DFT results

Compound, Space group, System, Functional, Result
(001) Ag8Cu surface, "P-1, #2", film thickness 12.2 Å, DFT-r2SCAN, avg. NN distance r_NN 2.764 Å; film thickness t from the outermost nuclear positions 11.18 Å; minimum atomic pair distance r_min 2.671 Å
MgHgZnS3, "C2, #5", -, DFT-HSE06, theoretical widest gap in the density of states around E_F 2.275 eV; theoretical E_gap (HOMO-LUMO) 2.275 eV